- CrVWO6 (P-42_1m): r2SCAN+U max. atomic moment 2.41 Bohr magnetons, μ0M 0.12 T, energy of the lowest non-ferromagnetic order relative to the ferromagnetic state -8 meV per magnetic atom
- Cu3Pd(P2O7)2 (P-1): r2SCAN+rVV10 (remark: the magnetic order is undecided) total magnetic moment per atom 0.05 μB per atom